O8 Si2 Ti1 Zr1 [P-4m2, No. 115]; DFT-HSE06 (remark: doubtful: it includes the strain energy of another functional's geometry); energy of mixing from TiSiO4 and ZrSiO4 in the F-43m structure: 5.038 meV/atom